1. oxygen-deficient Al-doped rutile TiO2 (2 Ti-site Al and 1 O vacancy in 8 f.u.), lowest arrangement found, (110) film strained 50% of the way to the lattice of IrO2, space group Cm: r²SCAN+rVV10 (remark: not checked against measurements; the film keeps a shear from its dopants' order) in-plane film strain due to the basal lattice mismatch (positive if tensile) -0.66 %, in-plane strain εc imposed through lattice constant c (tensile > 0) 3.51 %